## R-3c Al2O3(0001) grown on P-3m1 Er2O2Se(0001)
r2SCAN+rVV10 with HSE06 band edges results
remark: 4f levels left out
valence band offset ΔEv (positive if lower in Er2O2Se): -3.25 eV
conduction band offset ΔEc (positive if lower in Er2O2Se): 1.97 eV